DFT results

Q: What does r2SCAN ΔSCF on r2SCAN+rVV10 geometries give for a surface Ru atom (bonded to 6 Al and 4 Ru, and to Cl of the adsorbate; level with the adsorbate-free surface's top heavy atom; one of 2 alike) beside reacted ClF3 (split into Cl (on Al and Ru), F (on Al and Ru) and 2 × F (on Al)) on clean RuAl(110) (surface coverage 1.00 nm⁻²) (remark: its lab check passed, but had no case like this; other products may be lower)?
A: The core-level Ru 3d5/2 binding-energy shift (relative to the substrate's own line) is -0.13 eV, the initial-state part of the Ru 3d5/2 shift (relative to the substrate's own line) is -0.04 eV and the final-state (screening) part of the Ru 3d5/2 shift (relative to the substrate's own line) is -0.09 eV.